Computed values

H2CdO2 (P-3m1), -2.4% biaxial strain in the (0001) plane, other dimensions held by PET-OMAD-S+D3(BJ) (machine-learned potential) => wavenumber of the lowest-lying optical phonon at the Brillouin zone centre (negative if imaginary) 262.8 cm⁻¹
wurtzite copper(I) chloride by revPBE => wavenumber of the lowest-lying optical phonon at the Brillouin zone centre (negative if imaginary) 37.94 cm⁻¹
Pb2HfTiO6 (I4/m, tetragonal) by DFT (PBE) => wavenumber of the lowest-lying optical phonon at the Brillouin zone centre (negative if imaginary) -70.72 cm⁻¹, average ε∞ 7.302
GeSi3O8 (Pmmm, orthorhombic), shear strain of +0.75% between the [001] and [100] directions by SevenNet-l3i5 (machine-learned potential) => wavenumber of the lowest-lying optical phonon at the Brillouin zone centre (negative if imaginary) 191.3 cm⁻¹
Lu2AgTl (Fm-3m, cubic), under 4.5 GPa pressure by PET-MAD-S 1.6 (machine-learned potential) => wavenumber of the lowest-lying optical phonon at the Brillouin zone centre (negative if imaginary) 80.78 cm⁻¹
NaAlSi (P4/nmm, tetragonal), (110) in-plane biaxial strain of -0.5% by DFT (PBE) => wavenumber of the lowest-lying optical phonon at the Brillouin zone centre (negative if imaginary) 101.0 cm⁻¹
Sb2SeTe2, 2D sheet, under an in-plane biaxial strain of +2.4% by r2SCAN meta-GGA => wavenumber of the lowest-lying optical phonon at the Brillouin zone centre (negative if imaginary) 40.42 cm⁻¹
AuGaSe2 (P3m1, trigonal) by SevenNet-l3i5 (machine-learned potential) => wavenumber of the lowest-lying optical phonon at the Brillouin zone centre (negative if imaginary) 17.08 cm⁻¹
strontium diazenide (I4/mmm, tetragonal) by PET-OMAD-S (machine-learned potential) => wavenumber of the lowest-lying optical phonon at the Brillouin zone centre (negative if imaginary) 245.6 cm⁻¹
In2GaAlS6 (P-6m2, hexagonal) by DFT (PBEsol) => wavenumber of the lowest-lying optical phonon at the Brillouin zone centre (negative if imaginary) -122.7 cm⁻¹
Sn5Si3 (P3m1, trigonal) by GFN1-xTB (tight binding) => wavenumber of the lowest-lying optical phonon at the Brillouin zone centre (negative if imaginary) 16.22 cm⁻¹
TaV2N3 (I4/mmm, tetragonal) by PET-OMat-S (machine-learned potential) => wavenumber of the lowest-lying optical phonon at the Brillouin zone centre (negative if imaginary) -41.34 cm⁻¹